DFT results

## hcp Co [P63/mmc], Al substituting for Co, 1 in 36
DFT-r2SCAN results
remark: doubtful
total spin magnetic moment of the cell: 60.15 μ_B

## Pb3O4 [Pbam], arsenic on the lead site (As_Pb) (site 1 of 2), 1 in every 12 substituted
TPSS results
remark: doubtful
total spin magnetic moment of the cell: 0.333 μ_B
largest local spin magnetic moment μ_spin: 0.076 μ_B

## HHgOF [P212121], nitrogen on the oxygen site (N_O), 1 in every 8 substituted
DFT (LDA) results
total spin magnetic moment of the cell: 1 μ_B
largest local spin magnetic moment μ_spin: 0.204 μ_B

## ZrTiGe2O8 [Cmm2], antimony on the germanium site (Sb_Ge) (site 1 of 2), 1 in every 4 substituted
BEEF-vdW results
total spin magnetic moment of the cell: 1 μ_B
largest local spin magnetic moment μ_spin: 0.405 μ_B

## monazite-type LaAsO4 [P21/c], silicon on the arsenic site (Si_As), 1 in every 4 substituted
BEEF-vdW results
total spin magnetic moment of the cell: 1 μ_B
largest local spin magnetic moment μ_spin: 0.518 μ_B

## LaPbO2Cl [P21/m], Ba substituting for La, 1 in 6
r²SCAN+rVV10 results
total spin magnetic moment of the cell: 1 μ_B
largest local spin magnetic moment μ_spin: 0.227 μ_B

## Cs2As3 [Fmmm], Pb substituting for As (site 2 of 2), 1 in 18
PBEsol+D3(BJ) results
remark: doubtful: the moment doesn't fit the electron count, so bands are partly filled on this k-mesh
total spin magnetic moment of the cell: 0.654 μ_B
largest local spin magnetic moment μ_spin: 0.150 μ_B

## SrAg6F8 [R-3], sulfur on the fluorine site (S_F) (7-fold site), 1 in every 16 substituted
DFT-r2SCAN results
total spin magnetic moment of the cell: 1 μ_B
largest local spin magnetic moment μ_spin: 0.159 μ_B

## Sc2S3 [R-3], zirconium on the scandium site (Zr_Sc) (site 1 of 3), 1 in every 12 substituted
v2-sregTM results
total spin magnetic moment of the cell: 1.015 μ_B
largest local spin magnetic moment μ_spin: 0.321 μ_B

## KBiO2 [C2/c], lead on the bismuth site (Pb_Bi), 1 in every 8 substituted
DFT-r2SCAN results
total spin magnetic moment of the cell: 1 μ_B
largest local spin magnetic moment μ_spin: 0.174 μ_B

## wolframite-type ZnMoO4, arsenic on the oxygen site (As_O) (2-fold site), 1 in every 16 substituted
DFT-r2SCAN results
total spin magnetic moment of the cell: 1 μ_B

## Ba2MnS3 [Pnma], aluminum on the manganese site (Al_Mn), 12.5% Al-doped
WC results
remark: not the ground state
total spin magnetic moment of the cell: 34 μ_B
largest local spin magnetic moment μ_spin: 4.403 μ_B

## Sr3Cr2O8 [C2], neutral Sr vacancy (10-fold site), 26-atom cell
DFT-r2SCAN results
total spin magnetic moment of the cell: 2 μ_B
largest local spin magnetic moment μ_spin: 0.872 μ_B

## rock-salt GaN [Fm-3m], tungsten on the gallium site (W_Ga), 1 in every 16 substituted
r²SCAN+D3(BJ)-ATM results
remark: doubtful
total spin magnetic moment of the cell: 2.938 μ_B

## MgGeO3 ilmenite, cobalt on the magnesium site (Co_Mg), 12.5% Co-doped
DFT-PBEsol results
total spin magnetic moment of the cell: 3 μ_B
largest local spin magnetic moment μ_spin: 2.498 μ_B

## SrUSe2O8 [P-1], neutral oxygen vacancy (V_O) (site 2 of 8), 24-atom host supercell
DFT-PBEsol results
total spin magnetic moment of the cell: 2 μ_B

## Ba2LaTaO6 [R-3], N substituting for O, 1 in 18
r²SCAN+D3(BJ)-ATM results
total spin magnetic moment of the cell: 1 μ_B
largest local spin magnetic moment μ_spin: 0.688 μ_B

## Sr3CaIrO6 [R-3c], sulfur on the oxygen site (S_O), 1 in every 24 substituted
DFT-PBEsol results
total spin magnetic moment of the cell: 3.946 μ_B
largest local spin magnetic moment μ_spin: 0.517 μ_B

## alpha-PbO2-type GeO2, boron on the germanium site (B_Ge), 1 in every 8 substituted
WC results
total spin magnetic moment of the cell: 1 μ_B
largest local spin magnetic moment μ_spin: 0.467 μ_B

## Ca2CoCuN2 [Pmmm], Ni substituting for Co, 1 in 4
optPBE-vdW results
remark: doubtful: the moment doesn't fit the electron count, so bands are partly filled on this k-mesh
total spin magnetic moment of the cell: 0.601 μ_B
largest local spin magnetic moment μ_spin: 1.006 μ_B

## VPO4F [C2/c], iron on the vanadium site (Fe_V), 1 in every 4 substituted
TASK results
total spin magnetic moment of the cell: 7 μ_B
largest local spin magnetic moment μ_spin: 4.321 μ_B

## Cs2SrMgBi2 [P-4m2], lithium on the magnesium site (Li_Mg), 1 in every 4 substituted
DFT-r2SCAN results
total spin magnetic moment of the cell: 1 μ_B
largest local spin magnetic moment μ_spin: 0.120 μ_B

## SnZrCl6 [R-3], copper on the tin site (Cu_Sn), 1 in every 4 substituted
PBEsol+SOC results
total spin magnetic moment of the cell: 0.999 μ_B
largest local spin magnetic moment μ_spin: 0.478 μ_B
maximum on-site orbital magnetic moment (absolute value): 0.082 μ_B

## LiCaUF8 [I-4], titanium on the uranium site (Ti_U), 1 in every 4 substituted
DFT-r2SCAN results
total spin magnetic moment of the cell: 2 μ_B
largest local spin magnetic moment μ_spin: 0.768 μ_B